CoSi in P213, free-standing 0.76 nm thick (111) film, 12 atomic layers, unlike faces with the top one Co-terminated and cut 0.71 Å above the next Si layer, with 3 H atoms/nm² adsorbed in an ordered layer on the top face; r2SCAN (remark: magnetic here, unlike the bulk, perhaps spuriously); relaxed interlayer spacing d_1,2 (layers numbered from the top) 0.498 Å; relaxed interlayer spacing d_2,3 (layers numbered from the top) 0.761 Å; relaxed interlayer spacing d_3,4 (layers numbered from the top) 0.882 Å